GFN1-xTB (tight binding) gives ordered AlP0.75As0.25 (Cm) a Hill shear modulus of 35.96 GPa, a Hill-averaged Young's modulus of 92.02 GPa, a ν (Hill average) of 0.279, an empirically predicted hardness HV of 5.431 GPa, a longitudinal sound velocity vl (polycrystalline) of 6.631 km s⁻¹ and a polycrystalline shear wave velocity of 3.670 km s⁻¹. EAM (force field) gives AuPt (R-3m) a Hill shear modulus of 33.97 GPa, a Hill-averaged Young's modulus of 96.76 GPa, a c11 of 253.6 GPa, a c12 of 184.2 GPa, a c13 of 189.9 GPa and a c33 of 290.6 GPa. PET-OMAD-S (machine-learned potential) gives WMo3N4 (P-6m2) a Hill shear modulus of 196.8 GPa, a Hill-averaged Young's modulus of 497.0 GPa, a c11 of 560.0 GPa, a c12 of 217.6 GPa, a c13 of 230.2 GPa and a c33 of 678.6 GPa. PET-MAD-S 1.6 (machine-learned potential) gives ordered PbGe0.5Si0.5O4 (C2/m) a Hill shear modulus of 80.88 GPa, a Hill-averaged Young's modulus of 213.4 GPa, a ν (Hill average) of 0.320, a longitudinal sound velocity vl (polycrystalline) of 6.193 km s⁻¹, a polycrystalline shear wave velocity of 3.189 km s⁻¹ and a Debye temperature (elastic) of 475.3 K. GFN1-xTB (tight binding) gives ordered WS1.5Se0.5 (P3m1) a Hill shear modulus of 38.50 GPa, a Hill-averaged Young's modulus of 95.59 GPa, a c11 of 200.2 GPa, a c12 of 34.04 GPa and a c13 of 13.96 GPa. PET-MAD-S 1.6 (machine-learned potential) gives YScN2 (P3m1) a Hill shear modulus of 133.8 GPa, a Hill-averaged Young's modulus of 315.5 GPa, a c11 of 333.6 GPa, a c12 of 77.94 GPa, a c13 of 73.11 GPa and a c33 of 358.7 GPa. SevenNet-0 (machine-learned potential) predicts that WVSiN (Pmm2) has a Hill shear modulus of 48.33 GPa, a Hill-averaged Young's modulus of 137.0 GPa, a ν (Hill average) of 0.417, a longitudinal sound velocity vl (polycrystalline) of 6.083 km s⁻¹, a polycrystalline shear wave velocity of 2.296 km s⁻¹ and a Debye temperature (elastic) of 333.9 K. DFT-PBE predicts that rocksalt zinc sulphide has a Hill shear modulus of 44.49 GPa, a Hill-averaged Young's modulus of 114.0 GPa, a c11 of 133.9 GPa, a c12 of 63.25 GPa, a c44 of 51.93 GPa and a ν (Hill average) of 0.281. In experiments on ZnS (phase not stated), the Young's modulus is 75 GPa (polycrystal, CVD). In experiments on ZnS (sphalerite, F-43m), the Poisson's ratio is 0.31. In experiments on ZnS (β, F-43m), the shear modulus is 31.2 GPa. MEAM (force field) predicts that CoFe2Mn (Immm) has a Hill shear modulus of 63.36 GPa, a Hill-averaged Young's modulus of 170.3 GPa, a ν (Hill average) of 0.344, a longitudinal sound velocity vl (polycrystalline) of 5.748 km s⁻¹, a polycrystalline shear wave velocity of 2.803 km s⁻¹ and a Debye temperature (elastic) of 414.0 K. PET-OMat-S (machine-learned potential) gives InLa3C (Pm-3m) a Hill shear modulus of 35.16 GPa, a Hill-averaged Young's modulus of 86.42 GPa, a c11 of 102.1 GPa, a c12 of 28.62 GPa, a c44 of 34.15 GPa and a ν (Hill average) of 0.229. MACE-MPA-0 (machine-learned potential) predicts that VZrH4 (R-3m) has a Hill shear modulus of 47.07 GPa, a Hill-averaged Young's modulus of 127.3 GPa, a c11 of 210.5 GPa, a c12 of 107.8 GPa, a c13 of 110.1 GPa and a c33 of 214.6 GPa. PET-OMat-S (machine-learned potential) predicts that PdNiCoPtSi8 (R3m) has a Hill shear modulus of 34.95 GPa, a Hill-averaged Young's modulus of 97.04 GPa, a c11 of 197.8 GPa, a c12 of 115.8 GPa, a c13 of 119.3 GPa and a c33 of 198.2 GPa.